First-principles data

Crystal & Case & Method & Remark & Energy of mixing from PbI2 and PbCl2 as such sheets [meV/atom] \\
\hline
Pb$_{3}$ICl$_{5}$ & isolated sheet & MACE-MPA-0 (machine-learned potential) & doubtful: the cell and its end members may not have kept one structure & 2.549 \\